Simulation summary

[r2SCAN meta-GGA] Cs2AlGaC4O12 in P-1: volume = 13.4 Å³ per atom
[PET-OMat-S (machine-learned potential)] MgLaNi2As2 in P-3m1: volume = 17.5 Å³ per atom
[HSE06+D3] F in I-43m: volume = 22.9 Å³ per atom
[SevenNet-l3i5 (machine-learned potential)] ScInAlN3 in P3m1, +2.4% [0001] uniaxial strain: volume = 13.8 Å³ per atom
[DFT (PBEsol)] PbMgSn3Se2Te3 in Amm2, -0.5% biaxial strain in the (001) plane: volume = 28.4 Å³ per atom
[DFT (PBEsol)] Tl2RhF6 in Fm-3m: volume = 16.8 Å³ per atom
[PBEsol+U] ZnIn2S2TeSe in P1: volume = 26.4 Å³ per atom
[r2SCAN meta-GGA] RbSc5Te4Se4 in Cm: volume = 29.1 Å³ per atom
[r2SCAN+D3(BJ)] CH4N2Se in P4/nmm, under 1 GPa: volume = 11.3 Å³ per atom
[PET-OMAD-S (machine-learned potential)] Hf5Te4 in I4/m: volume = 23.4 Å³ per atom
[HSE06+D3(BJ)] ZrTaSe2Te2 in P-3m1, under 2 GPa: volume = 22.9 Å³ per atom
[DFT (PBEsol)] Gd2CoAl4Sn2 in I4/mmm: volume = 20.1 Å³ per atom